Simulation summary

rhombohedral La$_{2}$SrP (R3m) / r2SCAN meta-GGA / energy of formation: -0.83 eV per atom
tetragonal CuPdHf(110) surface (I4mm), 11.9 Å thick / r2SCAN meta-GGA / surface energy: 1.72 J/m²
hexagonal SnZrScC (P-6m2) / GGA-PBEsol / lowest optical phonon at the zone centre (negative if imaginary): 63.40 cm⁻¹
tetragonal Hg$_{4}$SeTe$_{3}$ (P-4m2) / MVS / theoretical widest gap near the Fermi level: 0.747 eV / theoretical gap between filled and empty levels: 0.747 eV
Ge / GGA-PBEsol / density of states within about 0.4 eV of the Fermi level: 0.042 states/eV per atom
Ba5La3S8 (R-3m), Se substituting for S (next to 4 Ba and 2 La), 1 in 16 / r2SCAN meta-GGA / density of states within about 0.4 eV of the Fermi level: 0.349 states/eV per atom
D023 Ag$_{3}$Mg(100) surface, 6.1 Å thick / PET-MAD-S 1.6 (machine-learned potential) / surface energy: 1.04 J/m²
rhombohedral HgCd$_{7}$S$_{7}$Se (R3m), $\mathrm{Cu_{i}}^{×}$ defect, 48-atom simulation cell / HSE06 hybrid DFT / theoretical widest gap near the Fermi level: 1.034 eV / theoretical gap between filled and empty levels: 0.000 eV
tetragonal RhIr$_{2}$ (I4$_{1}$/amd) / r2SCAN meta-GGA / volume: 14.0 Å³ per atom
SrPd2InSi (P4/nmm), (100) surface, 8.7 Å film / HISS / density of states within about 0.2 eV of the Fermi level: 0.537 states/eV per atom
hexagonal CaC$_{6}$ (P6$_{3}$/mmc), $\mathrm{La_{Ca}}$ defect, site fraction 1/8 / r2SCAN+SOC / density of states within about 0.4 eV of the Fermi level: 0.197 states/eV per atom
Tl3GaS4 (I422) / DFT-LDA / energy of formation: -0.21 eV per atom
TiNaS$_{2}$, (11-20) film, approximately 10 Å thick, with Ag on the outermost Na sites / GGA-PBEsol / mean distance to the nearest neighbour: 2.433 Å / height between the outermost atoms: 8.918 Å / distance from a replaced site to the nearest atom of the rest of the film: 2.495 Å
AuCoF6, Rh substituting for Co in a sheet, 1 in 4 / r2SCAN meta-GGA (remark: doubtful) / theoretical widest gap near the Fermi level: 0.555 eV
CaYCu2Ga4 (Amm2), (110) surface, 5.3 Å film / DFT-LDA (remark: doubtful) / density of states within about 0.2 eV of the Fermi level: 0.631 states/eV per atom
tetragonal Ni$_{4}$ScAs$_{2}$(001) surface (P4$_{2}$/mnm), 3.7 Å thick / r2SCAN meta-GGA / surface energy: 1.57 J/m²